Calculated properties

Task: estimate the DFT (PBE) result for F5 O1 Pb1 V1 in Ima2.
Answer: density 2.82 g cm⁻³, decomposition energy (negative if stable) 35 meV per atom and cohesion energy 4.72 eV/atom

Q: What does r²SCANh give for Mg7Al2O10 (magnesium aluminum oxide) in P2/m?
A: The calculated Eg^dir is 6.04 eV and the density is 3.63 g cm⁻³.

Q: What does r²SCAN+U give for AlCrVO7 in P1?
A: The average volume per atom is 12.4 Å³/atom.

Task: estimate the r²SCAN+rVV10 with independent particles and HSE06's gap, at 589 nm result for H2 O2 Pb1 in Pna21 (gap: HSE06, wavelength: 589, thickness: 500).
Answer: n at 589 nm (for ħω < direct Eg) 2.04 and birefringence at 589 nm (if below the direct band gap) 0.025